First-principles data

Calculations on Ta$_{3}$W$_{2}$V intermetallic (P4/mmm, no. 123) with HSE (remark: doubtful: it includes the strain energy of another functional's geometry) yield a formation energy from the elements of -0.05 eV per atom.
Calculations on CuSbSn (P4/nmm, no. 129) with BEEF-vdW yield a formation energy from the elements of 0.09 eV per atom.
Calculations on Zr$_{2}$FeGe (zirconium iron germanide) (P2$_{1}$/m, no. 11) with AM05 (remark: doubtful: it includes the strain energy of another functional's geometry) yield a formation energy from the elements of -0.57 eV per atom.
With MACE-MPA-0+D3(BJ) (machine-learned potential), we obtain for RbAgBr$_{2}$ (rubidium silver bromide) (P4/nmm, no. 129) a formation energy from the elements of -1.24 eV per atom.
Calculations on Ga$_{3}$AlAs$_{2}$Bi$_{2}$ (P3m1, no. 156) with r²SCAN yield a formation energy from the elements of -0.20 eV per atom.
Calculations on Y$_{2}$Ga$_{3}$Al$_{3}$ intermetallic (Pmmm, no. 47) with GGA-PBEsol yield a formation energy from the elements of -0.51 eV per atom.
With r²SCAN, we obtain for AgHg$_{2}$GaTe$_{4}$ (silver mercury gallium telluride) (I$\bar{4}$2m, no. 121) a formation energy from the elements of -0.27 eV per atom.
Calculations on Mn$_{3}$MoRu$_{2}$ intermetallic (P4/mmm, no. 123) with r²SCAN (remark: doubtful) yield a formation energy from the elements of -0.01 eV per atom.
With MACE-MPA-0+D3(BJ) (machine-learned potential), we obtain for In$_{2}$PSb (R3m, no. 160) a formation energy from the elements of -0.06 eV per atom.
With r2SCAN+SOC, we obtain for CaMgAg$_{4}$Se$_{8}$ (calcium magnesium silver selenide) (I$\bar{4}$, no. 82) a formation energy from the elements of -0.46 eV per atom.
With r2SCAN+rVV10, we obtain for orthorhombic barium orthosilicate (Pnma, no. 62) a formation energy from the elements of -3.33 eV per atom. As measured, Ba2SiO4 (Pnma) has a formation enthalpy of -2284.9 kJ/mol, or -3.383 eV/atom (298 K).
With PET-OMat-S (machine-learned potential), we obtain for Mg2LaYZn4In2 (C222) a formation energy from the elements of -0.33 eV per atom.
Calculations on TiSi$_{2}$C$_{3}$ (P3m1, no. 156) with LAK (remark: doubtful: it includes the strain energy of another functional's geometry) yield a formation energy from the elements of -0.20 eV per atom.
With GGA-PBEsol, we obtain for LiCdN (R3m) a formation energy from the elements of -0.26 eV per atom.
With SevenNet-l3i5 (machine-learned potential), we obtain for SnIn$_{2}$Br$_{2}$I$_{2}$ (C2/m, no. 12) a formation energy from the elements of -0.70 eV per atom.
With r²SCAN, we obtain for CsNaPdH2 (R3m) a formation energy from the elements of -0.19 eV per atom.
Calculations on LaSc2NSe2 (P-3m1) with MACE-MPA-0 (machine-learned potential) yield a formation energy from the elements of -1.65 eV per atom.
With r²SCAN, we obtain for Cd$_{2}$SPo (I$\bar{4}$2d, no. 122) a formation energy from the elements of -0.56 eV per atom.
Calculations on ZrTeSe4 (C2/m) with r2SCAN+D3(BJ) yield a formation energy from the elements of -0.77 eV per atom.
Calculations on zinc-blende boron arsenide with HSE (remark: doubtful: it includes the strain energy of another functional's geometry) yield a formation energy from the elements of -0.12 eV per atom.
With GGA-PBEsol, we obtain for Zn$_{4}$Hg$_{2}$SeTe$_{5}$ (P3m1, no. 156) a formation energy from the elements of -0.32 eV per atom.
Calculations on MgS (F-43m) with WC yield a formation energy from the elements of -1.52 eV per atom. Measurements on MgS (Fm-3m) find a formation enthalpy of -346 kJ/mol (298.15 K).
Calculations on cesium ozonide (CsO$_{3}$) (P2$_{1}$, no. 4) with GGA-PBEsol (remark: doubtful: it relaxed to a cell whose proportions differ from the given one's by over 8%) yield a formation energy from the elements of -0.65 eV per atom.
Calculations on In$_{3}$Tl$_{2}$P$_{3}$S$_{3}$ (Pm, no. 6) with rSCAN (remark: doubtful: it includes the strain energy of another functional's geometry) yield a formation energy from the elements of -0.29 eV per atom.